Computed values

Q: What does transition-state theory with Eckart tunneling on ωB97M-V//ωB97X-D3(BJ) give for the gas-phase oxidative addition Ru(tmm)(CO)2 + HI → RuH(tmm)I(CO)2 (tmm: trimethylenemethane) (remark: this method missed its lab check on rates; in ωB97M-V at 300 °C it's limited by the product's own Gibbs energy, so only an upper bound; a species has a lower, rearranged form; needs a change of spin, so may be far slower; overstated, as the saddle lies below the reactants; may be far slower at low pressure; a species is a high-lying triplet, not what would really form)?
A: The log₁₀ reaction probability per collision (100 °C, singlet surface, high-pressure limit) is -7.6, the log₁₀ reaction probability per collision (200 °C, singlet surface, high-pressure limit) is -6.5, the log₁₀ reaction probability per collision (300 °C, singlet surface, high-pressure limit) is -5.7 and the log₁₀ reaction probability per collision (400 °C, singlet surface, high-pressure limit) is -5.2.

Task: estimate the r²SCAN result for hydrogen–vacancy complex (one H in V_O) in amorphous InGaZnO4 quenched at a rate of 270 K ps⁻¹ (remark: a learned potential made the glass; not checked against measurements; leaves out levels buried in the valence band; some of its traps are shallow in r2SCAN, and may ionise in a larger cell).
Answer: standard deviation over sites of the occupied Kohn-Sham defect level, charge -1 0.36 eV

Q: What does ωB97M-V/C-PCM//B3LYP-D4 with no outer waters give for the aqueous-phase conversion of [Fe(H2O)6]³⁺ to [Fe(C2H6O2)(H2O)4]³⁺ by uptake of neutral C2H6O2 and loss of 2 H2O (ligand, in any protonation state: ethylene glycol) (remark: the same calculation in ωB97M-V/SMD missed its lab check)?
A: The base-10 logarithm of the binding constant K at 25 °C is 0.7.

Q: What does optB88-vdW on rev-vdW-DF2 geometries give for an ordered monolayer of the sulfonic acid C12H26O3S (R-SO3H → RSO3* + ½ H2, R = dodecyl) on adsorbate-free Ru(0001) surface (areal density 4.54 nm⁻², 2-molecule supercell) (remark: this kind of calculation missed its lab check; such changes were mostly too negative; noisy by about 0.05 eV)?
A: The work function difference (coated minus uncoated) is -3.00 eV.

Q: What does r2SCAN+rVV10 on rescaled r2SCAN geometries give for P hopping between interstitial positions in CuAl2 (copper dialuminide) (space group I4/mcm) (remark: not checked against measurements)?
A: The migration energy Em along [001] excluding zero-point energy is 0.49 eV and the ZPE-corrected migration barrier in the [001] direction (ZPE from r2SCAN) is 0.47 eV.

Task: estimate the optB88-vdW//rev-vdW-DF2 result for CH3C(O)CHCHCHC(ads) on Rh(211) (remark: the same calculation in rev-vdW-DF2 missed its lab check).
Answer: reaction energy to form it from the gases CH4, H2O and H2 4.51 eV

Q: What does r2SCAN+rVV10//rev-vdW-DF2 give for AlI adsorbed on the Al/Sc termination of Al3Sc(111) (remark: the same calculation in rev-vdW-DF2 missed its lab check on binding energies)?
A: The free energy of adsorption with harmonic vibrational contributions at 200 °C and 10 Pa is -1.40 eV, the free energy of adsorption with harmonic vibrational contributions at 300 °C and 10 Pa is -1.15 eV and the free energy of adsorption with harmonic vibrational contributions at 400 °C and 10 Pa is -0.91 eV.

Q: What does PBE0-D3(BJ)//ωB97X-D3(BJ) give for the gas-phase reaction MoOF4 + cyclo[CH2SiH2CH2SiH2] → MoO(CH2SiH2CH2SiH2F)F3 (second reactant: a molecular model of a carbosilane ring of two Si; surface modeled: a low-k organosilicate) (remark: not checked against measurements)?
A: The ΔH_rxn at 298 K is -109.7 kJ mol⁻¹.